Compound; Case; Theory; Weight of the assigned motion in the band [%]
(101) surface of α-cristobalite SiO₂ with 4.9 Q³ silanols/nm²; "band of the bend of OH bonded to Ta (mixed with the antisymmetric Ta-O stretch of OH bonded to Ta; the 3rd highest in wavenumber of 3 such; one mode per cell) at the reacting site before the step Ta-O-H* + HfCl4 → Ta-O-HfCl3* + HCl (earlier: TaCl5 binds at O-H and loses Cl as HCl, then H2O replaces the grafted group's Cl with OH, releasing HCl (four times)), A_cell = 1.6 nm²"; r²SCAN+rVV10; 54